First-principles data

Crystal & Functional & Remark & Result \\
\hline
melt-quenched amorphous Si0.78Ta0.16Al0.06O1.16N0.6 & a learned potential & - & mass density ρm 3.556 g/cm3; atomic number density 74.32 atoms/nm³; mean cationic coordination number 4.159 \\
melt-quenched amorphous As10Sb30Te42Se18 (at.%) & r2SCAN+rVV10 & a learned potential made the glass & material density 5.596 g/cm3; Young's modulus 21.1 GPa; average number of nearest neighbors per atom 2.61; bond length averaged over all bonds 2.779 Å; per-atom formation energy -0.0221 eV/atom \\